## As₂CsSe₇V (C2, no. 5)
OFR2 results
density of states within about 0.4 eV of the Fermi energy: 0.273 states/eV per atom

## RhTi₃W₂ (P4/mmm, no. 123)
MS2 results
density of states within about 0.4 eV of the Fermi energy: 0.974 states/eV per atom